Formula, Case, Theory, Remark, Result
interstitial C solute at the asymmetric 53° boundary with planes (12 -10 -2 3) and (-4 -6 10 13) in hcp Ru, "stability rank 10 (of 123 sites, from the most stable down) by ML interatomic potential, 0.77 solute atoms per nm² of area", LAK + Landauer transport, the same calculation in r2SCAN missed its lab check on pure metals' clean boundaries; it moved off that site as it relaxed, "solute contribution to the specific grain boundary resistance -0.006 fΩ m²; resistance-area product 0.789 fΩ m²; mean electron reflection probability, (12 -10 -2 3)-grain side 52.0 %; mean electron reflection probability, (-4 -6 10 13)-grain side 59.2 %; conductance per area from the Landauer formula 0.7047 ×10¹⁵ S/m²"
Cl solute at the Σ13(320)[001] symmetric tilt grain boundary of fcc Cu, "substitutional at Cu site, 1.45 solute atoms/nm²", r²SCAN + Landauer transport, this method missed its lab check on pure metals' clean boundaries; may not be converged, solute contribution to the specific grain boundary resistance 0.227 fΩ m²; resistance-area product 0.344 fΩ m²; 1 − T̄ (T̄ = mean electron transmission probability) 28.6 %; conductance per area from the Landauer formula 0.8316 ×10¹⁵ S/m²